Simulation summary

WInAl5O12 (P1), (001) in-plane biaxial strain of +0.5%; GGA-PBEsol; directional harmonic mean hole mass ⟨1/mh*⟩⁻¹ 3.097 m_0
SnMnNa2O4 (Pmn2_1); r²SCAN; max. atomic spin moment ms 4.460 μ_B
Sr2CrGeO6 (Fm-3m); r2SCAN+rVV10 (remark: doubtful: it includes the strain energy of another functional's geometry); formation energy from the elements -2.6 eV atom⁻¹
Sb2Ba2CuO6 (I4/mmm); r²SCAN; calculated VBM–CBM gap 0.0 eV
Pb4SnSe5 (I4/mmm); DFT-LDA; lattice parameter a 4.254 angstrom; unit-cell parameter c 30.10 angstrom; volumetric mass density 8.184 g/cc; average nearest-neighbour interatomic distance 2.989 angstrom; shortest center-to-vertex distance in the Sn coordination polyhedron 2.946 angstrom; largest Sn–ligand distance in the first coordination shell 3.008 angstrom
Ag5CuSn2 (Pmm2); GGA-PBE (remark: doubtful: it includes the strain energy of another functional's geometry); formation energy from the elements 0.0 eV atom⁻¹
SnPb (R-3m), (10-10) in-plane biaxial strain of -3%; DFT-LDA (remark: without LO-TO splitting); top zone-centre optical mode 103 1/cm
BiAsO4 (I41/a); WC; calculated direct band gap 2.835 eV